- wurtzite AlN in P63mc, interstitial N next to interstitial N, charge -1, spin 1/2, about C1 symmetry, nucleus: Al with 5 N at 1.90 to 2.00 Å, 1.91 Å from the atom with the most spin: r2SCAN on HSE06 geometries (remark: the isotropic part lacks core polarization) isotropic hyperfine parameter a for ²⁷Al 11.7 MHz, ²⁷Al anisotropic hyperfine constant b (A∥ = a + 2b) 3.70 MHz
- corundum (Al2O3), Zr on the Al site neighboring Zr on the Al site, charge +1, spin 1/2, about D3 symmetry, nucleus: Al with 6 O at 1.81 to 2.00 Å, 2.93 Å from the atom with the most spin, mean of 6 alike: r2SCAN on HSE06 geometries (remark: the isotropic part lacks core polarization) isotropic hyperfine parameter a for ²⁷Al 3.06 MHz, ²⁷Al anisotropic hyperfine constant b (A∥ = a + 2b) 0.39 MHz